{"formula": "MoN", "sg": "P3m1", "case": "H substituting for N, 1 in 18", "xc": "r²SCAN+SOC", "remark": "doubtful: it includes the strain energy of another functional's geometry", "energy of substitution [eV]": 0.26}